Simulation summary

Compound; Case; Functional; Remark; Energy relative to 0.937 rock-salt CaO + 0.063 rock-salt SrO [meV per formula unit]
rock-salt CaO with 1 Sr for Ca in 16 formula units; stress-free; DFT (PBEsol); not checked against measurements; 16.7